Simulation summary

Task: estimate the DFT (r2SCAN) result for a two-dimensional structure of hafnium trisulfide.
Answer: IP 6.2 eV

Task: estimate the DFT-PBEsol result for a two-dimensional structure of copper tungsten sulfide (uniaxially strained in-plane by +4%, normal to a shortest lattice vector).
Answer: IP 5.7 eV

Q: What does DFT-PBEsol give for a sheet of Cd2SSe (remark: doubtful)?
A: The IP is 4.8 eV.

Q: What does PBE0@PBE give for a two-dimensional structure of Mo1 S1 Se1?
A: The IP is 6.1 eV.

Q: What does r²SCAN+D3(BJ) give for a two-dimensional structure of Bi1 In1 Se1 Te2 (remark: doubtful)?
A: The IP is 5.3 eV.

Task: estimate the DFT-PBEsol result for a sheet of Pb2SSe (+1% uniaxial strain in its plane, at right angles to a shortest lattice vector) (remark: doubtful).
Answer: IP 4.3 eV

Q: What does r²SCAN+D3(BJ) give for a two-dimensional structure of Al2 Se1 Te1 (remark: doubtful)?
A: The IP is 5.6 eV.

Q: What does DFT-PBE give for a two-dimensional structure of indium(I) iodide (uniaxially strained in-plane by +1%, normal to a shortest lattice vector)?
A: The IP is 4.9 eV.

Task: estimate the WC result for a two-dimensional structure of Sb2 Se1 Te2 (ε_biax = +1.6% in plane) (remark: doubtful).
Answer: IP 5.1 eV

Task: estimate the DFT-PBEsol result for a two-dimensional structure of Ga1 In1 Se2 (lattice parameters set to InGaS2 values) (remark: doubtful).
Answer: IP 5.6 eV

Q: What does HSE06@PBE give for a sheet of GaSe (-1.5% uniaxial strain in its plane, at right angles to a shortest lattice vector)?
A: The IP is 6.3 eV.

Task: estimate the HSE03 result for a two-dimensional structure of Br4 Mg1 Zn1.
Answer: IP 7.8 eV

Task: estimate the DFT (LDA) result for a two-dimensional structure of Al6 S2 Se1 Te3 (remark: doubtful).
Answer: IP 5.7 eV

Task: estimate the DFT-PBE result for a two-dimensional structure of Sb2 Se2 Sn1 Te2 (uniaxially strained by +1.6% along a shortest lattice vector) (remark: doubtful).
Answer: IP 4.6 eV

Q: What does SCAN give for a two-dimensional structure of germanium diselenide?
A: The IP is 5.2 eV.

Q: What does HSE03 give for a two-dimensional structure of bismuth telluride (ε_biax = +1% in plane)?
A: The IP is 5.7 eV.

Task: estimate the optB86b-vdW result for a sheet of Sn3S5Se (remark: doubtful).
Answer: IP 6.5 eV

Task: estimate the DFT (r2SCAN) result for a two-dimensional structure of magnesium iodide.
Answer: IP 6.8 eV

Task: estimate the DFT (r2SCAN) result for a two-dimensional structure of tin selenide (ε_biax = -1% in plane) (remark: doubtful: it relaxed to a cell whose proportions differ from the given one's by over 8%).
Answer: IP 4.7 eV

Task: estimate the rev-vdW-DF2 result for a sheet of GaS.
Answer: IP 6.3 eV

Task: estimate the HSE06@PBE result for a two-dimensional structure of S1 Se3 W2.
Answer: IP 5.4 eV

Q: What does DFT (r2SCAN) give for a two-dimensional structure of Ge3 O9 Sb2 (uniaxially strained in-plane by +1.5%, normal to a shortest lattice vector)?
A: The IP is 6.7 eV.

Task: estimate the DFT (LDA) result for a two-dimensional structure of zirconium disulfide (lattice parameters set to SnS2 values).
Answer: IP 6.5 eV

Task: estimate the AM05 result for a two-dimensional structure of Mo1 S1 Te1 (ε_biax = +2% in plane) (remark: doubtful).
Answer: IP 4.3 eV

Q: What does DFT-PBE give for a two-dimensional structure of Hf2 S1 Se3 (ε_biax = +3% in plane)?
A: The IP is 5.9 eV.

Q: What does PW91 give for a two-dimensional structure of In2 Se1 Te1 (remark: doubtful)?
A: The IP is 5.5 eV.

Q: What does revPBE give for a sheet of WMo2S6?
A: The IP is 5.7 eV.

Q: What does DFT (LDA) give for a two-dimensional structure of Pb1 Se2 Zn1 (remark: doubtful)?
A: The IP is 6.3 eV.

Q: What does MS2 give for a two-dimensional structure of tin monoxide?
A: The IP is 5.7 eV.

Q: What does DFT-PBE give for a two-dimensional structure of lead sulfide?
A: The IP is 4.5 eV.

Task: estimate the BLYP result for a two-dimensional structure of Bi1 S3 Sb1 (ε_biax = +1.6% in plane).
Answer: IP 6.0 eV

Q: What does DFT-PBE give for a sheet of SnPtS4 (on the lattice of SnPtSe4)?
A: The IP is 6.3 eV.